Calculated properties

compound & symmetry & theory & remark & net magnetization [μ_B/atom] \\
\hline
low-temperature clinopyroxene LiVSi$_2$O$_6$ & - & r2SCAN+U & - & 0.00 \\
Cu$_3$In$_3$O$_8$ & P2$_1$/c, #14 & DFT-r2SCAN & - & 0.00 \\
Sr$_3$In$_2$O$_6$ & I4/mmm, #139 & DFT-r2SCAN & - & 0.00 \\
ScInS$_3$ & Fddd, #70 & r2SCAN+rVV10 & - & 0.00 \\
ScZr$_3$ & Pm-3m, #221 & DFT-r2SCAN & - & 0.00 \\
HfTa$_2$N & P4/nmm, #129 & DFT-r2SCAN & - & 0.00 \\
scheelite ScVO$_4$ & - & DFT-r2SCAN & - & 0.00 \\
Sr$_2$Pd$_2$Sn & Fdd2, #43 & r2SCAN+rVV10 & - & 0.00 \\
WSb$_3$C$_8$N$_8$H$_{20}$F$_{24}$ & P1, #1 & r2SCAN+rVV10 & the magnetic order is undecided & 0.02 \\
MgHgSn2P4 & I-4 & DFT-r2SCAN & - & 0.00 \\
Pb$_{11}$BeSn$_4$Te$_{16}$ & P1, #1 & HSEsol & - & 0.00 \\
Tm4As3Se & I4/mmm & DFT-r2SCAN & 4f moments left out & 0.00 \\
Co4Ni15Ge & P4/mmm & DFT-r2SCAN & the magnetic order is undecided & 0.89 \\
MgPd$_{14}$Sb & P4/mmm, #123 & DFT-r2SCAN & - & 0.00 \\
Cs$_4$ZrTe$_4$ & P-1, #2 & r2SCAN+rVV10 & - & 0.00 \\
ordered CuIn$_{0.5}$Ga$_{0.5}$Se$_2$ & I-4, #82 & DFT-HSE06 & - & 0.00 \\
L12 ScIr$_3$ & Pm-3m, #221 & r2SCAN+rVV10 & - & 0.00 \\
Li3Cu4CoO8 & C2/m & DFT-r2SCAN & the magnetic order is undecided & 0.10 \\
Ba$_4$Cu$_2$Sc$_2$O$_9$ & Fmmm, #69 & DFT-r2SCAN & - & 0.00 \\
Ag$_2$BeGeS$_4$ & I-4, #82 & DFT-HSE06 & - & 0.00 \\
La$_2$Cu$_7$Ga$_3$ & P2/m, #10 & DFT-r2SCAN & - & 0.00 \\
Tl$_7$AgSn$_8$P$_8$S$_{32}$ & P1, #1 & HSEsol & - & 0.00 \\
ordered Mg$_{0.5}$Hg$_{0.5}$SiAs$_2$ & I-4, #82 & r2SCAN+rVV10 & - & 0.00 \\
Sc$_2$ZnGa$_5$ & P4/mmm, #123 & DFT-r2SCAN & - & 0.00 \\